Computed values

r²SCAN predicts that the (10-11) surface of La2Pd3AuSn2 (space group P3m1) (ending in Sn over La) has a work function of 3.59 eV.

r²SCAN+rVV10 predicts that the rhombohedral La8Bi4SbTe3 (0001) surface (space group R-3m, No. 166) (half a plane of La termination above SbTe3) has a work function of 2.27 eV.

r²SCAN gives the (001) surface of tetragonal ZrIn3 intermetallic (space group I4/mmm, No. 139) (2 In termination above ZrIn) a work function of 4.35 eV.

r²SCAN predicts that the (100) surface of cubic rhodium arsenide (Rh2As) (space group Fm-3m, No. 225) (2 Rh termination above As) has a work function of 4.66 eV.

r²SCAN gives the (0001) surface of YAuSi (space group P63/mmc) (ending in AuSi over Y) a work function of 5.08 eV.

r²SCAN gives the (101) surface of ScV2Ga4 (space group I4/mmm) (ending in 2 Ga over V) a work function of 4.63 eV.

r²SCAN predicts that the (111) surface of orthorhombic Co13Ga3 intermetallic (space group Amm2, No. 38) (Co7Ga termination above Co6Ga2) has a work function of 4.97 eV.

r²SCAN predicts that the (111) surface of cubic SrPt4Ag intermetallic (space group F-43m, No. 216) (half a plane of Ag termination above Pt) has a work function of 3.91 eV.

r²SCAN+rVV10 gives the orthorhombic La5Si2Bi2 (110) surface (space group Cmce, No. 64) (half a plane of La termination above La and Si) a work function of 2.94 eV.

r²SCAN gives the (001) surface of tetragonal barium nickel tin germanide (BaNiSn2Ge) (space group I4mm, No. 107) (half a plane of Ba termination above Ge) a work function of 2.34 eV.

r²SCAN predicts that the (111) surface of cubic strontium iridium phosphide (SrIrP) (space group P213, No. 198) (Sr termination above P) has a work function of 3.35 eV.

r²SCAN gives the (101) surface of tetragonal lutetium copper silicide (LuCu2Si2) (space group I4/mmm, No. 139) (Lu termination above Cu) a work function of 2.79 eV.

r²SCAN gives the (01-12) surface of rhombohedral Ba2Mg17 intermetallic (space group R-3m, No. 166) (2 Mg termination above Ba) a work function of 3.29 eV.

r²SCAN predicts that the (101) surface of marcasite-type RuP2 (space group Pnnm) (ending in P over Ru) has a work function of 4.97 eV.

r²SCAN predicts that the full-Heusler Co2FeAl (111) surface (half a plane of Co termination above Al) has a work function of 4.23 eV.

r²SCAN predicts that the (011) surface of orthorhombic Sr3GaAlSn2 intermetallic (space group Imm2, No. 44) (Sr termination above Sr, Sn and Al) has a work function of 2.93 eV.